DFT results

crystal	symmetry	case	functional	remark	result
C8H5CuN7O2	P-1	-	r²SCAN+rVV10	-	net magnetic moment of the monolayer 1 μB per formula unit; overall nucleus-to-nucleus thickness of the 2D sheet 5.95 angstrom; interlayer distance in the bulk crystal 6.55 angstrom; min. interlayer contact length 2.36 angstrom
(010) ThOs2B2 surface	Fddd	terminated by B over ThOs2	r2SCAN	-	perpendicular relaxation of the outermost boron atoms away from the slab's central plane -0.17 angstrom
(10-10) SrAs2O6 surface	P63/mcm	terminated by half a layer of SrO2 over As	r2SCAN	-	perpendicular relaxation of the outermost oxygen atoms away from the slab's central plane 0.01 angstrom; perpendicular relaxation of the outermost strontium atoms away from the slab's central plane -0.24 angstrom
(101) Co3Ni4 surface	I4/mmm	terminated by Ni over Co, Ni, Co, Ni and Co	r2SCAN	-	surface energy per unit area 2.57 J/m2
(10-10) Ca2Ni12P7 surface	P-6	terminated by NiP over Ni	r2SCAN	-	work function Φ 4.92 eV
(011) BaAg2In5 surface	Immm	terminated by half a layer of Ba over In	r2SCAN	-	surface energy per unit area 0.69 J/m2
PdGeO4	C2/m	O vacancy, site 4i at 0.11 0 0.38	r²SCAN+rVV10 with HSE06 band edges	further charges may be stable	(+2/+1) thermodynamic transition level above the valence band edge 0.59 eV; (+2/+1) thermodynamic transition level below the conduction band edge 2.52 eV; (+1/0) thermodynamic transition level above the valence band edge 1.92 eV; (+1/0) thermodynamic transition level below the conduction band edge 1.19 eV
O1-nickel(IV) oxide	P-3m1	hydrogen interstitial defect	r²SCAN+rVV10 with HSE06 band edges	further charges may be stable	luminescence band width at 300 K for capture of a hole by the defect with charge 0 0.38 eV
(111) TbAg2In surface	Fm-3m	terminated by half a layer of In over Ag	r2SCAN	-	work function Φ 4.40 eV
(10-10) La5Si3O13 surface	P63/m	terminated by half a layer of O over La, from the bulk band edges	HSE06	-	CBM depth below vacuum 1.58 eV
Ti4Ge3Si	P21/m	(100) surface, ending in Ti2GeSi over 2 Ge	r2SCAN	-	surface energy per unit area 1.48 J/m2
SrGeO3 (strontium metagermanate)	Pm-3m	(110) facet, terminated by half a layer of O over SrGeO	r2SCAN	-	occupied surface-state energy relative to the VBM 0.23 eV; mean in-plane tensile surface stress -3.2 N/m
(01-12) Y3ZrO6 surface	R-3	terminated by YO2 over Y, from the bulk band edges	HSE06	-	CBM depth below vacuum 3.09 eV
Ca[B(OH)4]2 (calcium tetrahydroxyborate)	P-1	-	r²SCAN+rVV10	-	overall nucleus-to-nucleus thickness of the 2D sheet 5.71 angstrom; interlayer distance in the bulk crystal 6.07 angstrom; min. interlayer contact length 1.71 angstrom
zinc-blende AlAs	F-43m	Si on Al's site next to a vacancy of As	r2SCAN	Si_Al–v_As can rearrange into a lower defect	complex binding energy (energy released on pairing) for (Si_{Al}–Va_{As}) (q = +2) formed from Si_{Al} (q = +1) + Va_{As} (q = +1) -0.09 eV; complex binding energy (energy released on pairing) for (Si_{Al}–Va_{As}) (q = 0) formed from Si_{Al} (q = +1) + Va_{As} (q = -1) 0.76 eV
(010) BaTiOF4 surface	Pbcm	terminated by 3 F over Ba	r2SCAN	-	mean in-plane tensile surface stress 0.8 N/m